Calculated properties

## C6H4BCl3N2S (C2/m)
r2SCAN+D3(BJ) results
S-site bond length averaged over the 2 nearest neighbours: 1.622 Å

## Mo3CoPt2Ni2 (Pmmm, #47), lattice parameters set to Fe3CoPt2Ni2 values
r2SCAN results
calculated Eg: 0.00 eV

## Hf2Pt2S3Se5 (Pm, #6)
HSE06 results
calculated Eg: 0.88 eV

## Zn4MnSe4Te (I-4, #82), lattice parameters set to Cd4MnSe4Te values
r2SCANh results
maximum site-projected spin moment: 4.564 μB

## Nb2VSi2 (P4/mbm, #127)
SCAN+rVV10 results
optical reflectance for 589 nm light: 52.05 %
real part of the complex refractive index at 589 nm: 3.245
imaginary refractive index (589 nm): 3.008
real part of the complex refractive index at 193 nm: 2.170
imaginary refractive index (193 nm): 2.304

## diaboleite (H4Pb2CuO4Cl2)
SCAN results
maximum site-projected spin moment: 0.697 μB

## wurtzite CdSe (P63mc), +4.5% shear strain between [0001] and [11-20]
LAK results
hole effective mass (harmonic mean over directions): 0.332 m_0
total energy per atom referenced to zero strain: 2.622 meV/atom
σ_shear: 0.610 GPa
expt.: unstrained CdSe (P63mc): hole mass 0.6 m_e (density-of-states)

## InAl2BSb4 (P-4m2, #115), lattice parameters set to InGa2BSb4 values
r2SCAN results
average nearest-neighbor distance ⟨dNN⟩: 2.573 Å
Al-site bond length averaged over the 4 nearest neighbours: 2.635 Å